DFT results

| Formula | Space group | System | Functional | Remark | Result |
|---|---|---|---|---|---|
| second intermediate in the aqueous cleavage of the In-O bond of In(OH)2(H2O)-OZn(OH)(H2O)2 (a cluster model of an oxide of In, Ga, Zn or Sn, such as IGZO or ITO) by H3PO4 | - | 3 further explicit waters, etchant at 1 mol/L, a path on which the metal first binds the new group; at this point: with the bond whole and a new group other than water on the metal | B3LYP-D4/C-PCM | - | In-O distance (bond to the leaving group) 2.370 Å |
| In DB (neighbors: 2 P, 1 O) near the HfO2/InP(001) interface (In-terminated InP) | - | 0.9 Å into the InP from interface 2, the lower cation-terminated (001) face of InP against HfO2, total charge 0, reaction: In• + H2 → In-H + H | r2SCAN+rVV10 | one path at one site in one model; the released atom ends up bonded, not free; not checked against measurements | forward barrier 1.75 eV; reverse barrier 0.48 eV; reaction energy (final less initial state) 1.28 eV |
| bare β-Si3N4(0001) | - | C atom (bonded to H and 2 C, and to Si of the surface; C-C 1.55 to 1.57 Å, C-surface Si 1.84 Å) of intact adsorbed aniline, coverage 0.67 per nm² | r2SCAN on r2SCAN+rVV10 geometries | the surface is metastable, as it has a lower form | Bader charge of C (ground state) -0.65 e; Bader charge of C (with the core hole, counting its charge) -1.29 e; adsorbate's gain of Bader electrons with the core hole (which overstates the charge transfer) 0.44 |
| monoclinic ZrO2 | P21/c | F on O's site, charge 0, spin 1/2, on the O site with 3 Zr at a mean 2.09 Å, about C1 symmetry, nucleus: Zr with 7 O at 2.06 to 2.25 Å, 3.41 Å from the atom with the most spin | DFT-HSE06 | - | net spin on the atom (in its Voronoi cell) 0.032 electrons; net s spin on the atom (in its PAW sphere) 0.004 electrons; net d spin on the atom (in its PAW sphere) 0.025 electrons |
| Ir(111), with a quarter layer of O in fcc hollows (2×2) | - | C atom (bonded to H, 2 C and Ru; one of 9 alike) of intact adsorbed RuCp2, coverage 0.98 per nm² | RPBE ΔSCF on r2SCAN+rVV10 geometries | not checked against measurements; partly dissociated, with a bond stretched by over 18%; the hole is probably overscreened in this small cell | core-level C 1s binding-energy shift (relative to C bonded to H, 2 C and Ru in gaseous RuCp2, after adding the adsorbate-free surface's work function) 0.66 eV |
| the gas-phase oxidative addition Rh(C2H4)(acac) + SiH2Cl2 → Rh(SiH2Cl)(C2H4)(acac)Cl | - | acac: acetylacetonate | r2SCAN-D4//ωB97X-D3(BJ) | the same calculation in ωB97M-V missed its lab check on transition metals' reaction enthalpies; the bond is only partly broken in the product | reaction enthalpy at 298 K -142.3 kJ/mol |
| gas-phase reaction HfCpCl3 + Si(OH)(NH2)3 → Hf(OSi(NH2)3)CpCl2 + HCl | - | second reactant: a molecular model of a silanol on nitride; surface modeled: silicon nitride | r2SCAN-D4//ωB97X-D3(BJ) | not checked against measurements | reaction enthalpy at 298 K -4.4 kJ/mol |
| wurtzite Al0.67Sc0.33N(0001) film sandwiched between N-terminated TaN(111) electrodes under short-circuit conditions | - | 8 cation layers thick, ordered alloy with minority cations in zigzag chains, rock-salt TaN strained to match the film, abrupt interfaces, single domain | HSE06 band edges on the r2SCAN+rVV10 line-up | this method missed its lab check; the electrode is strained by up to 5.4%; an electrode reconstructed | electron barrier (interface that the polarization points away from) 1.67 eV; electron barrier (interface that the polarization points toward) 1.63 eV; hole barrier (interface that the polarization points away from) 2.58 eV; hole barrier (interface that the polarization points toward) 2.62 eV |
| a free-standing (100) film of 6 cation layers cut from rutile (P42/mnm) TiO2 | - | 2×2 cell, with 3 HCl taken up on each face per 54 Å² cell | one-shot HSE06 on r2SCAN+rVV10 orbitals and geometries | not checked against measurements | surface energy (mean of both faces, relative to the crystal and free HCl at 0 K) 0.23 J/m2; energy change from the bare film (per HCl taken up, negative if favorable) -0.592 eV |
| PtBi2 (platinum dibismuthide) | P31m | DFT-r2SCAN optimised crystal structure | DFT-HSE06 | without dispersion, so weakly bound layers or chains may lie too far apart | ballistic conductance per area (across the (0001) plane) 0.265 ×10¹⁵ S/m²; ballistic conductance per area (across the (10-10) plane) 0.228 ×10¹⁵ S/m²; ballistic conductance per area (across the (11-20) plane) 0.234 ×10¹⁵ S/m²; ballistic conductance per area (across the (10-11) plane) 0.262 ×10¹⁵ S/m² |
| gaseous NbCl5(OH2)⁺ | - | doublet, cation of: aquapentachloroniobium | ωB97X-D3(BJ) | - | largest Cl-Nb-O angle 175 degrees |
| ZnO (zinc oxide) | - | vacancy–F complex (V_O–F_O), charge +1, atom: O with 4 Zn at 1.93 to 2.00 Å, 3.1 Å from the defect | r2SCAN ΔSCF | such values missed their lab check | core-level O 1s binding-energy shift (relative to the perfect crystal) 0.44 eV; initial-state part of the O 1s shift (relative to the perfect crystal) 0.54 eV; final-state (screening) part of the O 1s shift (relative to the perfect crystal) -0.10 eV |
| amorphous WO3 with 4.1 OH per nm² (a model of tungsten's native oxide) | - | reaction Ru(cymene)(chd) → Ru(cymene)* + chd (Ru(cymene)(chd) = (1,3-cyclohexadiene)(p-cymene)ruthenium), 1.46 nm² cell | optB88-vdW//r2SCAN+rVV10 | r2SCAN+rVV10 missed its lab check on barriers; a lower path may exist; from a constrained structure, not a true saddle; one patch of a glass that a learned potential made | transition-state energy (relative to the separated reactants) 0.35 eV |
| a free-standing (101) film of 8 cation layers cut from polar orthorhombic (Pca21) HfO2 | - | polar axis c, with 1 × (OH⁻ added on the positive face and H⁺ added on the negative face) per 36 Å² cell | r2SCAN+rVV10 | not checked against measurements | mean bond length in cation layer 1 (counted from the polarization's positive face) 2.071 Å; mean bond length in cation layer 2 (counted from the polarization's positive face) 2.159 Å; mean bond length in cation layer 3 (counted from the polarization's positive face) 2.141 Å; mean bond length in cation layer 4 (counted from the polarization's positive face) 2.132 Å; mean bond length in cation layer 5 (counted from the polarization's positive face) 2.132 Å; mean bond length in cation layer 6 (counted from the polarization's positive face) 2.131 Å |
| free pair of neutral calcium and germanium atoms | - | zero of energy at infinitely separated atoms, lowest electronic state obtained | scalar-relativistic PBE0 | not checked against measurements | interaction energy (1.8 Å apart) 4.286 eV; interaction energy (2 Å apart) 1.744 eV; interaction energy (2.2 Å apart) 0.071 eV; interaction energy (2.4 Å apart) -1.010 eV |
| amorphous mixed oxide of indium, gallium and zinc in the atomic proportions 3:1:2 | - | O atom (neighbours Zn at 2.04 Å (which has 5 O), In at 2.06 Å (4 O), In at 2.09 Å (6 O); 2.65 Å from the defect) at an O vacancy (charge +1; the missing O was bonded to 1 In, 1 Ga and 2 Zn; nearest metals Ga at 1.8 Å, In at 2.0 Å, Zn at 2.6 Å, Zn at 2.8 Å and Zn at 2.9 Å) | DFT-r2SCAN | not checked against measurements; a learned potential made the glass; the structure isn't a minimum in HSE06; this form is never the stable one in HSE06 | isotropic ¹⁷O hyperfine coupling -64.0 MHz; principal ¹⁷O hyperfine value (smallest in size) -43.0 MHz; principal ¹⁷O hyperfine value (middle in size) -44.0 MHz; principal ¹⁷O hyperfine value (largest in size) -105 MHz |